DFT results

compound	symmetry	system	functional	result
alpha-Ta₂C	-	+1.2% shear, axes [112̄0] and [11̄00]	r²SCAN	density of states within about 0.2 eV of the Fermi level 0.233 states/eV per atom; energy relative to the unstrained cell 1.010 meV/atom; shear stress 1.949 GPa
ZrNbAs2	P63mc	-	optB88-vdW	density of states within about 0.2 eV of the Fermi level 0.556 states/eV per atom
Ba2Sr2Ag	P4/mmm	-	HSE06	density of states within about 0.2 eV of the Fermi level 0.940 states/eV per atom
ZrTa2Ge2Si4	C222	-	r²SCAN	density of states within about 0.2 eV of the Fermi level 0.199 states/eV per atom
Cu₄NaP₃	R3̄m	-	HSE03	density of states within about 0.2 eV of the Fermi level 0.368 states/eV per atom
Zn₂LaBaGe₂	P3̄m1	same cell size and shape as BaLaZn₂Si₂	PBEsol	density of states within about 0.2 eV of the Fermi level 0.612 states/eV per atom; Drude plasma energy (mean over directions) 2.747 eV; Drude plasma energy (in the basal plane) 3.163 eV; Drude plasma energy (along c) 1.623 eV; resistivity times mean free path, ρλ (mean over directions) 22.23 10⁻¹⁶ Ω m²; resistivity times mean free path, ρλ (in the basal plane) 17.57 10⁻¹⁶ Ω m²
β-ZrSi	Cmcm	+2% biaxial strain in the (010) plane	WC	density of states within about 0.2 eV of the Fermi level 0.316 states/eV per atom
SnGe2	P-3m1	+1% biaxial strain in the (0001) plane	LDA	density of states within about 0.2 eV of the Fermi level 0.046 states/eV per atom; energy relative to the unstrained cell 2.234 meV/atom; mean in-plane stress, positive in tension 1.354 GPa